DFT results

At the r²SCAN+rVV10 level, the reaction HfCp(NMe2)3 → C11H22HfN3* + H* (by C-H scission; HfCp(NMe2)3 = (cyclopentadienyl)tris(dimethylamido)hafnium) at a full inhibitor layer of benzenethiol (bound by PhSH → C6H5S* + ½ H2; 1.9 per nm²) on bare Ru(0001) surface (1.57 nm² cell) (remark: the inhibitors move aside, over an unknown barrier) shows a reacting C-H distance at the transition state of 1.52 angstrom, a reacting H-Ru distance at the transition state of 2.57 angstrom and a reacting C-Ru distance at the transition state of 2.18 angstrom.